Computed values

oxidation by aqueous HO2⁻ of the Ge–Ge bond in germanium modeled as a Ge(GeH3)F2–GeH3 cluster, 1 M etchant, +3 explicit H2O, multi-step oxidation by ωB97M-V/SMD//B3LYP-D4 (remark: this method missed its lab check; probably too high, as this functional overestimates saddles with a long O-O bond; ωB97M-V's barriers for Ge and SiGe are far above those from measured etch rates) => gas-phase ΔE_el part of the activation Gibbs energy at 25 °C 87.6 kJ/mol, continuum solvation contribution to ΔG‡ at 25 °C 7.2 kJ/mol, vibrational zero-point term in the activation Gibbs energy at T = 25 °C -8.7 kJ/mol, thermal enthalpy contribution to ΔG‡ at 25 °C 0.7 kJ/mol, entropic component of the activation free energy (−TΔS, 25 °C) 0.4 kJ/mol
HF-induced Zr–N bond rupture in the oxidized zirconium nitride surface model ZrF3-NHZr(OH)3 under aqueous conditions, plus 3 explicit H2O, etchant conc. 1 M, route beginning with attachment of the incoming group to the metal by ωB97M-V/SMD//B3LYP-D4 (remark: this method missed its lab check; the metal has fewer neighbors than in many solids, so may react far more easily than its film; the metal may hold too few waters; ωB97M-V's barriers on metals are below measured ones; forms with a further bridge, which can be much lower, were left out) => gas-phase ΔE_el part of the activation Gibbs energy at 25 °C 65.0 kJ/mol, continuum solvation contribution to ΔG‡ at 25 °C -0.4 kJ/mol, vibrational zero-point term in the activation Gibbs energy at T = 25 °C -4.6 kJ/mol, thermal enthalpy contribution to ΔG‡ at 25 °C -0.7 kJ/mol, entropic component of the activation free energy (−TΔS, 25 °C) 1.5 kJ/mol
breaking of the Si-N bond of the SiN_x model cluster Si(NH2)3-NH2 by the HF/H3O⁺ pair in water, reactants plus 3 explicit H2O, preformed etchant complex conc. 1 M, associative mechanism by ωB97M-V/SMD//B3LYP-D4 (remark: this method missed its lab check; ωB97M-V's Si-N barriers are far below those from measured etch rates) => gas-phase ΔE_el part of the activation Gibbs energy at 25 °C -4.3 kJ/mol, continuum solvation contribution to ΔG‡ at 25 °C 37.6 kJ/mol, vibrational zero-point term in the activation Gibbs energy at T = 25 °C -2.4 kJ/mol, thermal enthalpy contribution to ΔG‡ at 25 °C 1.4 kJ/mol, entropic component of the activation free energy (−TΔS, 25 °C) -3.3 kJ/mol
aqueous cleavage of the Si-O bond of Si(C2H5)(OH)2-OSiH3 (a cluster model of a low-k film or a silane's monolayer) by water, neat H₂O, associative path, 3 added explicit H₂O by ωB97M-V/SMD//B3LYP-D4 (remark: this method missed its lab check) => gas-phase ΔE_el part of the activation Gibbs energy at 25 °C 30.9 kJ/mol, continuum solvation contribution to ΔG‡ at 25 °C 11.0 kJ/mol, vibrational zero-point term in the activation Gibbs energy at T = 25 °C 15.7 kJ/mol, thermal enthalpy contribution to ΔG‡ at 25 °C -6.6 kJ/mol, entropic component of the activation free energy (−TΔS, 25 °C) 59.9 kJ/mol
the aqueous oxidation of the Ge-H bond of GeH(GeH3)2-H (a cluster model of germanium) by peracetic acid with HF, 3 further explicit waters, etchant at 1 mol/L, its parts already together, one-step oxidation by ωB97M-V/SMD//B3LYP-D4 (remark: this method missed its lab check; B3LYP-D4 and ωB97M-V disagree, so the saddle may be misplaced; probably too high, as this functional overestimates saddles with a long O-O bond; ωB97M-V's barriers for Ge and SiGe are far above those from measured etch rates) => gas-phase ΔE_el part of the activation Gibbs energy at 25 °C 99.6 kJ/mol, continuum solvation contribution to ΔG‡ at 25 °C -21.6 kJ/mol, vibrational zero-point term in the activation Gibbs energy at T = 25 °C -4.8 kJ/mol, thermal enthalpy contribution to ΔG‡ at 25 °C 2.9 kJ/mol, entropic component of the activation free energy (−TΔS, 25 °C) 47.2 kJ/mol
the aqueous oxidation of the Si-H bond of Si(SiH3)3-H (a cluster model of silicon) by ClO⁻, 3 further explicit waters, etchant at 1 mol/L, multistep oxidation by ωB97M-V/SMD//B3LYP-D4 (remark: this method missed its lab check) => gas-phase ΔE_el part of the activation Gibbs energy at 25 °C -21.8 kJ/mol, continuum solvation contribution to ΔG‡ at 25 °C 62.5 kJ/mol, vibrational zero-point term in the activation Gibbs energy at T = 25 °C 2.1 kJ/mol, thermal enthalpy contribution to ΔG‡ at 25 °C 0.8 kJ/mol, entropic component of the activation free energy (−TΔS, 25 °C) 54.5 kJ/mol
Zn-O bond cleavage in Zn(OH)(H2O)2-OZn(OH)(H2O)2 (a cluster model for In, Ga, Zn or Sn oxides such as IGZO or ITO) by aqueous HCl, 3 additional explicit water molecules, 1 M preassociated etchant, incoming ligand binds to the metal first by ωB97M-V/SMD//B3LYP-D4 (remark: this method missed its lab check; the metal has fewer neighbors than in many solids, so may react far more easily than its film; the metal may hold too few waters; ωB97M-V's barriers on metals are below measured ones; forms with a further bridge, which can be much lower, were left out) => gas-phase ΔE_el part of the activation Gibbs energy at 25 °C 30.5 kJ/mol, continuum solvation contribution to ΔG‡ at 25 °C 20.9 kJ/mol, vibrational zero-point term in the activation Gibbs energy at T = 25 °C -4.6 kJ/mol, thermal enthalpy contribution to ΔG‡ at 25 °C -0.6 kJ/mol, entropic component of the activation free energy (−TΔS, 25 °C) -1.6 kJ/mol
the aqueous oxidation of the Si-H bond of Si(OH)3-H by peracetic acid, 3 further explicit waters, etchant at 1 mol/L, multistep oxidation by ωB97M-V/SMD//B3LYP-D4 (remark: this method missed its lab check; probably too high, as this functional overestimates saddles with a long O-O bond) => gas-phase ΔE_el part of the activation Gibbs energy at 25 °C 41.1 kJ/mol, continuum solvation contribution to ΔG‡ at 25 °C 5.2 kJ/mol, vibrational zero-point term in the activation Gibbs energy at T = 25 °C 3.7 kJ/mol, thermal enthalpy contribution to ΔG‡ at 25 °C -1.9 kJ/mol, entropic component of the activation free energy (−TΔS, 25 °C) 55.0 kJ/mol
aqueous GaCl2(H2O)-AsH2 + OH⁻ reaction (Ga–As cleavage, GaAs cluster model), 1 M etchant, +3 explicit H2O, hydrolytic cleavage by ωB97M-V/SMD//B3LYP-D4 (remark: this method missed its lab check; the metal has fewer neighbors than in many solids, so may react far more easily than its film; the metal may hold too few waters; ωB97M-V's barriers on metals are below measured ones) => gas-phase ΔE_el part of the activation Gibbs energy at 25 °C 132.2 kJ/mol, continuum solvation contribution to ΔG‡ at 25 °C -24.4 kJ/mol, vibrational zero-point term in the activation Gibbs energy at T = 25 °C -2.2 kJ/mol, thermal enthalpy contribution to ΔG‡ at 25 °C -2.7 kJ/mol, entropic component of the activation free energy (−TΔS, 25 °C) 4.6 kJ/mol
the aqueous cleavage of the Si-O bond of Si(OH)3-OSn(OH)3 (a cluster model of a silicate of Sn) by HF, 3 further explicit waters, etchant at 1 mol/L, associative path by ωB97M-V/SMD//B3LYP-D4 (remark: this method missed its lab check; the metal has fewer neighbors than in many solids, so may react far more easily than its film; the metal may hold too few waters; forms with a further bridge, which can be much lower, were left out) => gas-phase ΔE_el part of the activation Gibbs energy at 25 °C 2.3 kJ/mol, continuum solvation contribution to ΔG‡ at 25 °C 57.0 kJ/mol, vibrational zero-point term in the activation Gibbs energy at T = 25 °C -1.4 kJ/mol, thermal enthalpy contribution to ΔG‡ at 25 °C -0.8 kJ/mol, entropic component of the activation free energy (−TΔS, 25 °C) 0.6 kJ/mol
In-N bond breaking by HCl(aq) in InN modeled as an InCl2(H2O)-NH2 cluster, 3 additional explicit water molecules, 1 M preassociated etchant, incoming ligand binds to the metal first by ωB97M-V/SMD//B3LYP-D4 (remark: this method missed its lab check; the metal has fewer neighbors than in many solids, so may react far more easily than its film; the metal may hold too few waters; ωB97M-V's barriers on metals are below measured ones) => gas-phase ΔE_el part of the activation Gibbs energy at 25 °C 31.3 kJ/mol, continuum solvation contribution to ΔG‡ at 25 °C 22.9 kJ/mol, vibrational zero-point term in the activation Gibbs energy at T = 25 °C -5.2 kJ/mol, thermal enthalpy contribution to ΔG‡ at 25 °C -0.5 kJ/mol, entropic component of the activation free energy (−TΔS, 25 °C) 1.0 kJ/mol
Ta-O bond breaking by HCl(aq) in Ta2O5 modeled as a TaO(OH)2-OTaO(OH)2 cluster, 3 additional explicit water molecules, 1 M preassociated etchant, incoming ligand binds to the metal first by ωB97M-V/SMD//B3LYP-D4 (remark: this method missed its lab check; rough, as its top isn't a saddle; the metal has fewer neighbors than in many solids, so may react far more easily than its film; the metal may hold too few waters; ωB97M-V's barriers on metals are below measured ones; forms with a further bridge, which can be much lower, were left out) => gas-phase ΔE_el part of the activation Gibbs energy at 25 °C 54.1 kJ/mol, continuum solvation contribution to ΔG‡ at 25 °C -10.2 kJ/mol, vibrational zero-point term in the activation Gibbs energy at T = 25 °C -5.6 kJ/mol, thermal enthalpy contribution to ΔG‡ at 25 °C 0.5 kJ/mol, entropic component of the activation free energy (−TΔS, 25 °C) -2.2 kJ/mol
H3O⁺-assisted cleavage of the Si–O bond by HF in water for the Si(OSiH3)(OH)F-OSiH3 cluster model of SiO2, reactants plus 3 explicit H2O, preformed etchant complex conc. 1 M, associative mechanism by ωB97M-V/SMD//B3LYP-D4 (remark: this method missed its lab check) => gas-phase ΔE_el part of the activation Gibbs energy at 25 °C 1.0 kJ/mol, continuum solvation contribution to ΔG‡ at 25 °C -25.6 kJ/mol, vibrational zero-point term in the activation Gibbs energy at T = 25 °C 17.4 kJ/mol, thermal enthalpy contribution to ΔG‡ at 25 °C -2.5 kJ/mol, entropic component of the activation free energy (−TΔS, 25 °C) 62.6 kJ/mol
wet-etch step in which aqueous H3PO4 breaks the Si-H bond of Si(OSiH3)3-H (cluster model for native oxide on silicon), with 3 extra explicit water molecules and 1 M etchant, via an associative route by ωB97M-V/SMD//B3LYP-D4 (remark: this method missed its lab check) => gas-phase ΔE_el part of the activation Gibbs energy at 25 °C -43.4 kJ/mol, continuum solvation contribution to ΔG‡ at 25 °C 87.3 kJ/mol, vibrational zero-point term in the activation Gibbs energy at T = 25 °C 1.3 kJ/mol, thermal enthalpy contribution to ΔG‡ at 25 °C -6.5 kJ/mol, entropic component of the activation free energy (−TΔS, 25 °C) 74.7 kJ/mol
wet-chemical scission of the titanium silicate model compound Si(OH)3–OTi(OH)3 at its Si–O linkage by F⁻ in aqueous medium, with 3 extra explicit water molecules and 1 M etchant, via an associative route by ωB97M-V/SMD//B3LYP-D4 (remark: this method missed its lab check; the metal has fewer neighbors than in many solids, so may react far more easily than its film; the metal may hold too few waters; forms with a further bridge, which can be much lower, were left out) => gas-phase ΔE_el part of the activation Gibbs energy at 25 °C 70.3 kJ/mol, continuum solvation contribution to ΔG‡ at 25 °C -32.5 kJ/mol, vibrational zero-point term in the activation Gibbs energy at T = 25 °C 1.3 kJ/mol, thermal enthalpy contribution to ΔG‡ at 25 °C -0.6 kJ/mol, entropic component of the activation free energy (−TΔS, 25 °C) 2.5 kJ/mol
wet chemical oxidation of the Si-Ge bond in SiGe (cluster model Si(GeH3)(OH)2-GeH3) by aqueous HOCl, 1 M etchant, +3 explicit H2O, multi-step oxidation by ωB97M-V/SMD//B3LYP-D4 (remark: this method missed its lab check; ωB97M-V's barriers for Ge and SiGe are far above those from measured etch rates) => gas-phase ΔE_el part of the activation Gibbs energy at 25 °C 41.3 kJ/mol, continuum solvation contribution to ΔG‡ at 25 °C -19.2 kJ/mol, vibrational zero-point term in the activation Gibbs energy at T = 25 °C 7.0 kJ/mol, thermal enthalpy contribution to ΔG‡ at 25 °C -2.4 kJ/mol, entropic component of the activation free energy (−TΔS, 25 °C) 59.4 kJ/mol
aqueous cleavage of the Si-O bond of Si(CH3)-O at a corner of the cage Si4O6, whose other corners bear H (a cluster model of a low-k organosilicate) by acid hydrolysis with H3O⁺, direct mechanism with no adduct intermediate, 3 additional explicit waters, etchant concentration 1 mol/L by ωB97M-V/SMD//B3LYP-D4 (remark: this method missed its lab check; probably too high, as the hydronium must stay beside the bond) => gas-phase ΔE_el part of the activation Gibbs energy at 25 °C -9.3 kJ/mol, continuum solvation contribution to ΔG‡ at 25 °C 36.7 kJ/mol, vibrational zero-point term in the activation Gibbs energy at T = 25 °C -0.5 kJ/mol, thermal enthalpy contribution to ΔG‡ at 25 °C -0.1 kJ/mol, entropic component of the activation free energy (−TΔS, 25 °C) 52.1 kJ/mol
the aqueous cleavage of the Si-N bond of Si(OH)3-NHSi(OH)3 (a cluster model of silicon nitride) by HF with H3O⁺, 3 further explicit waters, etchant at 1 mol/L, its parts already together, associative path by ωB97M-V/SMD//B3LYP-D4 (remark: this method missed its lab check; ωB97M-V's Si-N barriers are far below those from measured etch rates) => gas-phase ΔE_el part of the activation Gibbs energy at 25 °C 0.2 kJ/mol, continuum solvation contribution to ΔG‡ at 25 °C 23.1 kJ/mol, vibrational zero-point term in the activation Gibbs energy at T = 25 °C -3.4 kJ/mol, thermal enthalpy contribution to ΔG‡ at 25 °C -2.4 kJ/mol, entropic component of the activation free energy (−TΔS, 25 °C) 6.2 kJ/mol
aqueous GeH(GeH3)2-H + OH⁻ reaction (Ge–H scission in a cluster model of Ge), direct mechanism with no adduct intermediate, 3 additional explicit waters, etchant concentration 1 mol/L by ωB97M-V/SMD//B3LYP-D4 (remark: this method missed its lab check; rough, as its top isn't a saddle; ωB97M-V's barriers for Ge and SiGe are far above those from measured etch rates) => gas-phase ΔE_el part of the activation Gibbs energy at 25 °C 87.9 kJ/mol, continuum solvation contribution to ΔG‡ at 25 °C -11.6 kJ/mol, vibrational zero-point term in the activation Gibbs energy at T = 25 °C -3.4 kJ/mol, thermal enthalpy contribution to ΔG‡ at 25 °C 3.2 kJ/mol, entropic component of the activation free energy (−TΔS, 25 °C) 45.3 kJ/mol
Si–N bond cleavage by aqueous OH⁻ in the silicon nitride cluster model Si(NH2)(OH)2-NHSiH3, with 3 extra explicit water molecules and 1 M etchant, via an associative route by ωB97M-V/SMD//B3LYP-D4 (remark: this method missed its lab check; probably overstates the barrier, as another protonated group would leave first; ωB97M-V's Si-N barriers are far below those from measured etch rates) => gas-phase ΔE_el part of the activation Gibbs energy at 25 °C 98.8 kJ/mol, continuum solvation contribution to ΔG‡ at 25 °C -63.5 kJ/mol, vibrational zero-point term in the activation Gibbs energy at T = 25 °C 5.9 kJ/mol, thermal enthalpy contribution to ΔG‡ at 25 °C -4.1 kJ/mol, entropic component of the activation free energy (−TΔS, 25 °C) 9.4 kJ/mol
water-induced Sc–O bond scission in aqueous Sc(OH)2(H2O)-OSc(OH)2(H2O) (a molecular model of Sc2O3), hydrolysis in pure water, 3 additional explicit water molecules by ωB97M-V/SMD//B3LYP-D4 (remark: this method missed its lab check; the metal has fewer neighbors than in many solids, so may react far more easily than its film; the metal may hold too few waters; ωB97M-V's barriers on metals are below measured ones; forms with a further bridge, which can be much lower, were left out) => gas-phase ΔE_el part of the activation Gibbs energy at 25 °C 36.5 kJ/mol, continuum solvation contribution to ΔG‡ at 25 °C 10.4 kJ/mol, vibrational zero-point term in the activation Gibbs energy at T = 25 °C -2.8 kJ/mol, thermal enthalpy contribution to ΔG‡ at 25 °C -2.7 kJ/mol, entropic component of the activation free energy (−TΔS, 25 °C) 4.4 kJ/mol
wet chemical oxidation of the Ge-Si bond in SiGe (cluster model Ge(SiH3)(OH)2-SiH3) by aqueous H2O2, 1 M etchant, +6 explicit H2O, multi-step oxidation by ωB97M-V/SMD//B3LYP-D4 (remark: this method missed its lab check; ωB97M-V's barriers for Ge and SiGe are far above those from measured etch rates) => gas-phase ΔE_el part of the activation Gibbs energy at 25 °C 27.6 kJ/mol, continuum solvation contribution to ΔG‡ at 25 °C -0.3 kJ/mol, vibrational zero-point term in the activation Gibbs energy at T = 25 °C -2.6 kJ/mol, thermal enthalpy contribution to ΔG‡ at 25 °C -3.2 kJ/mol, entropic component of the activation free energy (−TΔS, 25 °C) 60.7 kJ/mol
aqueous cleavage of the Si-Si bond of Si(SiH3)(PH2)(OH)-SiH3 (a cluster model of silicon with phosphorus) by HF, with 3 extra explicit water molecules and 1 M etchant, via an associative route by ωB97M-V/SMD//B3LYP-D4 (remark: this method missed its lab check) => gas-phase ΔE_el part of the activation Gibbs energy at 25 °C 62.6 kJ/mol, continuum solvation contribution to ΔG‡ at 25 °C -26.6 kJ/mol, vibrational zero-point term in the activation Gibbs energy at T = 25 °C 5.5 kJ/mol, thermal enthalpy contribution to ΔG‡ at 25 °C -0.6 kJ/mol, entropic component of the activation free energy (−TΔS, 25 °C) 51.9 kJ/mol
the aqueous oxidation of the Si-Ge bond of SiH2F-GeH3 (a cluster model of SiGe) by HO2⁻, 3 further explicit waters, etchant at 1 mol/L, multistep oxidation by ωB97M-V/SMD//B3LYP-D4 (remark: this method missed its lab check; another path, with a much lower barrier, may be taken instead; ωB97M-V's barriers for Ge and SiGe are far above those from measured etch rates) => gas-phase ΔE_el part of the activation Gibbs energy at 25 °C 17.2 kJ/mol, continuum solvation contribution to ΔG‡ at 25 °C 22.1 kJ/mol, vibrational zero-point term in the activation Gibbs energy at T = 25 °C -4.9 kJ/mol, thermal enthalpy contribution to ΔG‡ at 25 °C -0.7 kJ/mol, entropic component of the activation free energy (−TΔS, 25 °C) 2.7 kJ/mol
Si–N bond rupture upon H3PO4 attack on the silicon nitride model compound Si(NHSiH3)(NH2)2-NH2 in aqueous media, with 3 extra explicit water molecules and 1 M etchant, via an associative route by ωB97M-V/SMD//B3LYP-D4 (remark: this method missed its lab check; ωB97M-V's Si-N barriers are far below those from measured etch rates) => gas-phase ΔE_el part of the activation Gibbs energy at 25 °C 38.0 kJ/mol, continuum solvation contribution to ΔG‡ at 25 °C -1.7 kJ/mol, vibrational zero-point term in the activation Gibbs energy at T = 25 °C 0.3 kJ/mol, thermal enthalpy contribution to ΔG‡ at 25 °C -0.8 kJ/mol, entropic component of the activation free energy (−TΔS, 25 °C) 2.1 kJ/mol
Si-Si bond cleavage in Si(SiH3)2(OH)-SiH3 (a cluster model of silicon) by HF in aqueous solution, 1 further explicit water, etchant at 1 mol/L, associative path by ωB97M-V/SMD//B3LYP-D4 (remark: this method missed its lab check; a lower path may exist) => gas-phase ΔE_el part of the activation Gibbs energy at 25 °C 157.6 kJ/mol, continuum solvation contribution to ΔG‡ at 25 °C -58.5 kJ/mol, vibrational zero-point term in the activation Gibbs energy at T = 25 °C -5.2 kJ/mol, thermal enthalpy contribution to ΔG‡ at 25 °C -0.3 kJ/mol, entropic component of the activation free energy (−TΔS, 25 °C) 43.6 kJ/mol
reaction of H3PO4 with Ge(OH)2F–OSiH3 (model compound for oxidized SiGe) that cleaves the Ge–O linkage in aqueous solution, with 3 extra explicit water molecules and 1 M etchant, via an associative route by ωB97M-V/SMD//B3LYP-D4 (remark: this method missed its lab check) => gas-phase ΔE_el part of the activation Gibbs energy at 25 °C -114.2 kJ/mol, continuum solvation contribution to ΔG‡ at 25 °C 88.3 kJ/mol, vibrational zero-point term in the activation Gibbs energy at T = 25 °C 12.1 kJ/mol, thermal enthalpy contribution to ΔG‡ at 25 °C -6.2 kJ/mol, entropic component of the activation free energy (−TΔS, 25 °C) 69.5 kJ/mol
the aqueous cleavage of the Si-H bond of Si(GeH3)(OH)2-H (a cluster model of SiGe) by OH⁻, 3 further explicit waters, etchant at 1 mol/L, associative path by ωB97M-V/SMD//B3LYP-D4 (remark: this method missed its lab check) => gas-phase ΔE_el part of the activation Gibbs energy at 25 °C 42.4 kJ/mol, continuum solvation contribution to ΔG‡ at 25 °C 6.6 kJ/mol, vibrational zero-point term in the activation Gibbs energy at T = 25 °C -2.4 kJ/mol, thermal enthalpy contribution to ΔG‡ at 25 °C -1.9 kJ/mol, entropic component of the activation free energy (−TΔS, 25 °C) 2.8 kJ/mol
aqueous Si(OH)F2-OSiH3 + HF2⁻ reaction (Si–O cleavage, SiO2 cluster model), 1 further explicit water, etchant at 1 mol/L, associative path by ωB97M-V/SMD//B3LYP-D4 (remark: this method missed its lab check; with so few waters the separated reactants lie too high, so the etchant seems too reactive) => gas-phase ΔE_el part of the activation Gibbs energy at 25 °C -5.2 kJ/mol, continuum solvation contribution to ΔG‡ at 25 °C 44.9 kJ/mol, vibrational zero-point term in the activation Gibbs energy at T = 25 °C -1.2 kJ/mol, thermal enthalpy contribution to ΔG‡ at 25 °C -1.9 kJ/mol, entropic component of the activation free energy (−TΔS, 25 °C) 3.1 kJ/mol
the aqueous cleavage of the Si-O bond of Si(OH)3-OSi(OH)3 (a cluster model of SiO2) by OH⁻, no further explicit waters, etchant at 1 mol/L, associative path by ωB97M-V/SMD//B3LYP-D4 (remark: this method missed its lab check; with so few waters the separated reactants lie too high, so the etchant seems too reactive) => gas-phase ΔE_el part of the activation Gibbs energy at 25 °C 39.8 kJ/mol, continuum solvation contribution to ΔG‡ at 25 °C 2.4 kJ/mol, vibrational zero-point term in the activation Gibbs energy at T = 25 °C -5.8 kJ/mol, thermal enthalpy contribution to ΔG‡ at 25 °C -2.1 kJ/mol, entropic component of the activation free energy (−TΔS, 25 °C) 4.3 kJ/mol
Si–N bond cleavage by aqueous HF2⁻ in the silicon nitride cluster model SiF3-NH2, with 3 extra explicit water molecules and 1 M etchant, via an associative route by ωB97M-V/SMD//B3LYP-D4 (remark: this method missed its lab check; another path, with a much lower barrier, may be taken instead; ωB97M-V's Si-N barriers are far below those from measured etch rates) => gas-phase ΔE_el part of the activation Gibbs energy at 25 °C 29.4 kJ/mol, continuum solvation contribution to ΔG‡ at 25 °C 33.3 kJ/mol, vibrational zero-point term in the activation Gibbs energy at T = 25 °C -10.4 kJ/mol, thermal enthalpy contribution to ΔG‡ at 25 °C 3.2 kJ/mol, entropic component of the activation free energy (−TΔS, 25 °C) -8.2 kJ/mol
aqueous GeH(GeH3)2-H + HF2⁻ reaction (Ge–H scission in a cluster model of Ge), direct mechanism with no adduct intermediate, 4 additional explicit waters, etchant concentration 1 mol/L by ωB97M-V/SMD//B3LYP-D4 (remark: this method missed its lab check; ωB97M-V's barriers for Ge and SiGe are far above those from measured etch rates) => gas-phase ΔE_el part of the activation Gibbs energy at 25 °C 71.9 kJ/mol, continuum solvation contribution to ΔG‡ at 25 °C 14.7 kJ/mol, vibrational zero-point term in the activation Gibbs energy at T = 25 °C -2.8 kJ/mol, thermal enthalpy contribution to ΔG‡ at 25 °C 4.6 kJ/mol, entropic component of the activation free energy (−TΔS, 25 °C) 44.6 kJ/mol